Calculated properties

Bis(diethylamino)silane adsorbed on a-SiO₂ (4.1 OH/nm²) (1.45 nm² cell, gas at 10 Pa) was studied in transition-state theory on r2SCAN+rVV10 (remark: not checked against measurements; one patch of a glass that a learned potential made; the reference surface relaxed to a lower form; the slab has a lower form), where its log10 of the equilibrium fractional coverage by the intact molecule, ignoring reactions (250 °C) equals -5.0. Within r2SCAN+rVV10//rev-vdW-DF2, the reaction IrO(cod)* → Ir(cod)* + O* on Ir(211) (cod: 1,5-cyclooctadiene) (remark: this method puts whole depositions too far uphill) is found to have a reaction energy (each species adsorbed separately) of -0.64 eV. the gas-phase dissociation In(NMe2)3 → In(NMe2)2 + NMe2 was studied in PBE0-D3(BJ)//ωB97X-D3(BJ) (remark: not checked against measurements), where its bond dissociation energy at 0 K equals 2.13 eV. Ga-site Sb (Sb_Ga) in CuAu-I ordered As₂GaIn (In and Ga in alternate (001) planes (the real alloy is mostly random), charge +2, atom: Ga with 4 As at 2.46 to 2.53 Å, 4.2 Å from the defect) was studied in PBEsol ΔSCF on r2SCAN geometries (remark: such values missed their lab check, which had only other elements; one k-point can split like atoms by about 0.3 eV), where its core-level Ga 2p binding-energy shift (relative to the perfect crystal) equals 0.44 eV. Within transition-state theory with Eckart tunneling on ωB97M-V//ωB97X-D3(BJ), the gas-phase reaction Hf(MeCp)2(CH3)2 + B(OH)(OSiH3)2 → Hf(OB(OSiH3)2)(MeCp)(CH3)2 + MeCpH (second reactant: a molecular model of boron's hydroxyl; surface modeled: silica; MeCpH: 1-methylcyclopentadiene) (remark: not checked against measurements; part of the path wasn't followed, so the barrier may be higher) is found to have a log10 of the rate constant in cm³ molecule⁻¹ s⁻¹ (100 °C, high-pressure limit) of -27.0, a log10 of the rate constant in cm³ molecule⁻¹ s⁻¹ (200 °C, high-pressure limit) of -24.8, a log10 of the rate constant in cm³ molecule⁻¹ s⁻¹ (300 °C, high-pressure limit) of -23.4 and a log10 of the rate constant in cm³ molecule⁻¹ s⁻¹ (400 °C, high-pressure limit) of -22.3. Within rev-vdW-DF2 on r2SCAN+rVV10 geometries, a single Rh atom on unsupported monolayer hexagonal BN with one B vacancy at 2% equibiaxial tensile strain (remark: not checked against measurements; leaving the opening costs more) is found to have a barrier to pass through the sheet from where it lands of 2.04 eV. An O atom (bonded to 3 Ga; to 1 In and 3 Ga without the defect; 2.65 Å from the defect) at an O vacancy (charge 0; the missing O was bonded to 1 In and 3 Ga; nearest metals In at 1.8 Å, Ga at 1.9 Å, Ga at 2.3 Å, Ga at 2.3 Å and Ga at 3.2 Å) in non-crystalline In-Ga oxide of metal composition In:Ga = 1:2 was studied in r2SCAN (remark: not checked against measurements; a learned potential made the glass; with the core hole its sign may differ), where its initial-state O 1s binding-energy shift (relative to its element's mean in the defect-free film) equals 0.30 eV and its initial-state O 1s binding-energy shift (relative to the same atom without the defect) equals -0.04 eV. the dissociation of adsorbed CH₃N(CH₂)CH₃ into adsorbed CH₃N(CH)CH₃ and H on Cu(111) was studied in rev-vdW-DF2 (remark: this method missed its lab check), where its activation barrier from the adsorbed reactant equals 1.09 eV.